{"formula": "BaGaAl", "sg": "P4/nmm", "xc": "r2SCAN meta-GGA", "atomic volume [Å3/atom]": 27.9}
{"formula": "Pd3AuIn", "sg": "Cmcm", "xc": "PET-OMat-S (machine-learned potential)", "frequency of the lowest Γ-point optical mode (negative values denote imaginary frequencies) [cm⁻¹]": 51.97}
{"formula": "Ta3W5", "sg": "R32", "xc": "GGA-PBEsol", "electronic DOS in a window of about ±0.4 eV centered on the Fermi energy [states/eV per atom]": 0.753, "alloy formation energy referenced to the Pm-3n phases of tungsten and tantalum [meV per atom]": -41.23}
{"formula": "ZrTiMoPd", "sg": "F-43m", "case": "Va(Ti)^{0} defect, 32 atoms/cell", "xc": "GGA-PBEsol", "electronic DOS in a window of about ±0.4 eV centered on the Fermi energy [states/eV per atom]": 0.698}